DFT results

freestanding HfO2 membrane with (101) faces and 6 cation layers, derived from the tetragonal P42/nmc polymorph, indexed on a 3.6 × 3.6 × 5.2 Å cell, bare, doped with 1 Mg for Hf and 1 O vacancy per 45 Å² cell, dopants in the outermost cation layer by PBEsol on r2SCAN+rVV10 geometries (remark: not checked against measurements; includes the doped film's leaving its phase) => solution energy (taking up rock-salt MgO and giving off monoclinic HfO2) -0.875 eV per Mg, E_vac offset change vs. undoped film (dopant-side face − far face) 1.81 eV
freestanding corundum-type Al2O3 (α phase, R-3c) nanosheet with (10-10) faces and a thickness of 8 cation layers, indexed on a 4.8 × 4.8 × 13.0 Å cell, 2×1 cell, bare, doped with 2 Mg for Al and 1 O vacancy per 123 Å² cell, dopants in the middle layers by PBEsol on r2SCAN+rVV10 geometries (remark: not checked against measurements) => solution energy (taking up rock-salt MgO and giving off corundum) 0.715 eV per Mg, magnitude of the dopant-induced change in the vacuum potential step across the slab 0.08 eV